Simulation summary

With HSEsol, we obtain for AlCoNiCu (Pmmm) a DOS within ~0.2 eV of E_F of 0.325 states/eV per atom, a spin polarisation near the Fermi level of -2.92 % and a highest spin moment of any atom of 1.811 μB.